Computed values

compound  theory  initial-state Hf-C bond length for the ligand that is lost [Å]  total Mayer-Wiberg bond order to the leaving ligand  relaxed force constant of the cleaved bond, before cleavage [N/m]  Bader charge of the leaving ligand in the reactant [e]  electronic dissociation energy to unrelaxed fragments [kJ/mol]
gas-phase reaction Hf(CH2Ph)(NMe2)3 → Hf(NMe2)3 + CH2Ph  PBE0-D3(BJ)  2.268  0.68  160  -0.62  350
gas-phase reaction Hf(nBu)(NMe2)3 → Hf(NMe2)3 + nBu  PBE0-D3(BJ)  2.247  0.77  171  -0.60  360
gas-phase reaction Hf(MeCp)Me3 → Hf(MeCp)Me2 + Me  PBE0-D3(BJ)  2.216  0.84  186  -0.58  383
gas-phase reaction Hf(iPr)4 → Hf(iPr)3 + iPr  PBE0-D3(BJ)  2.214  0.82  179  -0.56  347
gas-phase reaction HfEtCl3 → HfCl3 + Et  PBE0-D3(BJ)  2.162  0.92  215  -0.46  352
gas-phase reaction HfMe2 → HfMe + Me  PBE0-D3(BJ)  2.151  0.95  190  -0.58  355
gas-phase reaction Hf(NMe2)4(CO) → Hf(NMe2)4 + CO  PBE0-D3(BJ)  2.548  0.28  30  -0.09  39